{"compound": "CaAuZn3", "system": "(100) slab, t ≈ 8 Å, outermost Au atoms replaced with Pt", "method": "HSE06 hybrid DFT", "remark": "doubtful", "density of states within about 0.2 eV of the Fermi level [states/eV per atom]": 0.257}
{"compound": "Sn2AsTe", "space_group": "R3m", "method": "r2SCAN meta-GGA", "density of states within about 0.4 eV of the Fermi level [states/eV per atom]": 0.429}
{"compound": "MnCo3Pt7Ni5", "space_group": "Imm2", "system": "Al incorporated on the Pt sublattice (site 4 of 7), 14.3% Al doping", "method": "DFT (PBEsol)", "lattice constant a [Å]": 3.776, "lattice constant b [Å]": 3.796, "lattice constant c [Å]": 27.87, "mean distance from the doped site to its 12 nearest neighbours [Å]": 2.534, "change in volume per atom [%]": -1.986}
{"compound": "Cu2ZnO3", "space_group": "Pmmn", "system": "(100)-oriented surface, thickness t = 3.9 Å", "method": "vdW-DF3-opt2", "computed smallest direct gap [eV]": 0.250}
{"compound": "Cd2SnSe2S2", "space_group": "P1", "method": "DFT-LDA", "remark": "doubtful: it includes the strain energy of another functional's geometry", "energy of mixing from Cd2SnSe4 and Cd2SnS4 in the I-4 structure [meV/atom]": 0.545}
{"compound": "Ta2NbAl2", "space_group": "P4/mbm", "system": "(100)-oriented surface, thickness t = 13.9 Å", "method": "DFT (PBEsol)", "density of states within about 0.2 eV of the Fermi level [states/eV per atom]": 0.632}
{"compound": "In5GaSb6", "space_group": "C2", "system": "(100)-oriented surface, thickness t = 13.7 Å", "method": "HSE06 hybrid DFT", "electron affinity [eV]": 3.82}
{"compound": "ScFeIrRh", "space_group": "F-43m", "system": "(110)-oriented surface, thickness t = 4.4 Å", "method": "BLYP", "remark": "doubtful: it includes the strain energy of another functional's geometry", "surface energy [J/m²]": 1.30}
{"compound": "Tl2VCl5F", "space_group": "I4mm", "method": "PBEsol+DMFT", "largest lasting moment of a d shell in the paramagnet [μB]": 1.051, "largest instantaneous moment of a d shell [μB]": 1.625}
{"compound": "AgCl", "space_group": "R3m", "system": "(11-20)-oriented surface, thickness t = 10.4 Å", "method": "DFT (PBEsol)", "electron affinity [eV]": 4.87, "measured": "AgCl (Fm-3m): electron affinity 3 eV"}
{"compound": "TiCu2Al4", "space_group": "R3m", "method": "PET-OMAD-S (machine-learned potential)", "remark": "without LO-TO splitting", "highest zone-center phonon frequency [cm⁻¹]": 339}
{"compound": "FeZn2Al6", "space_group": "P31m", "system": "Cd substituting for Zn, 1 in 12", "method": "DFT-LDA", "remark": "doubtful: it includes the strain energy of another functional's geometry", "substitution energy [eV]": 0.60}